Calculated properties

r²SCAN+U+rVV10 predicts that CaCu3Fe2Sb2O12 in Pn-3 has a density of 6.16 g/cm³ and an energy above competing phases of 7 meV/atom. DFT (r2SCAN) predicts that SmNi4As2 in P42/mnm has a resistivity at 300 K of a square wire 8 nm wide in r2SCAN, with any correction for spin-orbit coupling of 37.9 μΩ cm, a Drude lifetime of the electrons at 300 K in r2SCAN, with any correction for spin-orbit coupling of 14.2 fs, a phonon-limited resistivity at 77 K by Ziman's formula in r2SCAN, with any correction for spin-orbit coupling of 6.83 μΩ cm, a plasma energy in r2SCAN, with any correction for spin-orbit coupling of 2.76 eV, a rise of the phonon-limited resistivity with temperature at 300 K in r2SCAN, with any correction for spin-orbit coupling of 0.363 % per K and a ratio of the highest to the lowest resistivity by direction of 2.11. r²SCAN+U predicts that CuMg30MnO32 in P4/mmm (temperature: 300) has a share of the heat-carrying phonons' scattering that is by four-phonon collisions at 300 K by the Boltzmann equation in r2SCAN+U of 7.1 % and a free path beyond which half of the heat is carried at 300 K by the Boltzmann equation in r2SCAN+U of 363.1 nm. DFT (r2SCAN) gives GaHf4N3 in P63/mmc a plasma energy in r2SCAN of 3.30 eV, a resistivity at 300 K of a square wire 8 nm wide in r2SCAN of 53.9 μΩ cm, a phonon-limited resistivity at 77 K by Ziman's formula of 4.76 μΩ cm, a Drude lifetime of the electrons at 300 K in r2SCAN of 12.2 fs, a rise of the phonon-limited resistivity with temperature at 300 K in r2SCAN of 0.414 % per K and a ratio of the highest to the lowest resistivity by direction in r2SCAN of 1.11.